First-principles data

M-phase (P21/c) Hf0.5Zr0.5O2 (110) film with 8 layers of metal ions and vacuum on both sides, alternating Hf/Zr layers, coverage of 3 NH3 per 38 Å² surface cell on each side by r2SCAN+rVV10 (remark: not checked against measurements; some molecules are loosely bound and turn easily; sensitive to the arrangement of H) => average cation–NH2 bond length for NH2 coordinated to 2 cations on the higher-vacuum-level face 2.27 Å, average Bader charge of NH2 bonded to 2 cations on the surface with the higher vacuum level -0.62 e, mean Bader charge of NH3 bound to no cations (at the face with the higher vacuum level) 0.01 e, mean bond distance of NH3 attached to 1 cation on the side with the higher vacuum level 2.32 Å, ⟨q_Bader⟩ for NH3 coordinated by 1 cation on the higher-E_vac surface 0.06 e, ⟨d_M–O⟩ for μ_3-O at the higher-E_vac surface 2.11 Å